DFT results

* SiF4 surface species on a NiSi2(111) slab with silicon termination: rev-vdW-DF2 ΔZPE of adsorption 0.02 eV, net Bader charge of the adsorbate -0.05 e, work-function difference between the surface with and without the adsorbate, one adsorbate per 1.15 nm² 0.00 eV, harmonic ν_max of the adsorbate 982 cm^-1
* MoCl3* on tetragonal MoSi2(110) (Mo/Si termination): rev-vdW-DF2 ΔZPE of adsorption 0.03 eV, net Bader charge of the adsorbate -0.94 e, work-function difference between the surface with and without the adsorbate, one adsorbate per 1.25 nm² 0.32 eV, harmonic ν_max of the adsorbate 327 cm^-1